Computed values

Within r2SCAN, Te incorporated on the O sublattice in α-quartz SiO2 (net magnetization 2 μB (q = +2), 1 μB (q = +1), metastable geometry for q = +2) (remark: the carrier changes its orbital on the way; one vibration describes it poorly; from an extrapolated curve; such barriers missed their lab check, and real ones can be far lower) is found to have a Marcus activation energy for electron capture by the defect in charge state +2 of 2.01 eV and a Marcus barrier height for hole trapping at the defect with charge +1 of 0.11 eV. Within r2SCAN-D4//ωB97X-D3(BJ), Cl-atom loss on electron ionization of gaseous CoFCl (products: CoF⁺ + Cl + 2 e⁻) (remark: not checked against measurements) is found to have a thermodynamic energy threshold E_thr at 0 K of 13.12 eV.